Calculated properties

When Ta4WGeB2 (I4/mcm) is calculated with DFT (r2SCAN), the interband contribution to ε2 at 3 eV is 15 and the interband contribution to ε2 at 5 eV is 12. When In6SnBi (P4/mmm) is calculated with DFT (r2SCAN), the calculated fundamental gap including spin–orbit effects is 0.00 eV. When Cu2CdSiTe2Se2 (Fmm2) is calculated with r²SCAN+rVV10, the elastic modulus c11 is 101 GPa, the elastic modulus c12 is 33.9 GPa, the elastic modulus c13 is 53.4 GPa, the elastic modulus c22 is 106 GPa, the elastic modulus c23 is 50.5 GPa and the elastic modulus c33 is 77.9 GPa. We ran DFT (r2SCAN) on C15H12Cl2O2 (P-1) and found that its r²SCAN bandgap excluding SOC is 3.89 eV. We ran r²SCAN+rVV10 on Rb4H3Cl (Cmmm) and found that its electron density-of-states effective mass is 0.95 mₑ, its 300 K effective density of conduction-band states NC is 2.3e+19 cm^-3, its E_CB2 − E_CB1 is 0.28 eV, its hole effective mass is 1.4 mₑ, its hole DOS mass mdh is 2.2 mₑ and its effective valence band density of states (300 K) is 8.3e+19 cm^-3. We ran r²SCAN+rVV10 on Fr2PaI6 (Fm-3m) and found that its calculated energy band gap is 1.1 eV. When Nb14PdPt (Cmmm) is calculated with DFT (r2SCAN), the Fermi-level density of states g(EF) in the presence of SOC is 0.91 per eV per atom. When Mg2Ru2As (P4/mbm) is calculated with DFT (r2SCAN), the E_f is -0.3 eV per atom.